Simulation summary

hydroxylated (-111) face of monoclinic-phase HfO2 bearing 2.3 terminal and 2.3 bridging OH groups per square nanometer, Cl atom (bonded to Ge; accepting an H bond from O; one of 3 alike) of intact adsorbed GeCl4, adsorbate coverage of 0.76 per nm² by r2SCAN ΔSCF on r2SCAN+rVV10 geometries (remark: not checked against measurements; at best metastable, as a reacted form is lower) => Cl 2p3/2 binding energy shift relative to Cl bonded to Ge in gas-phase GeCl4 -2.97 eV, initial-state contribution to the chlorine 2p3/2 chemical shift from chlorine bonded to germanium in GeCl4 vapour -1.65 eV, core-hole screening part of the Cl 2p3/2 CLS relative to Cl bonded to Ge in an isolated GeCl4 molecule -1.32 eV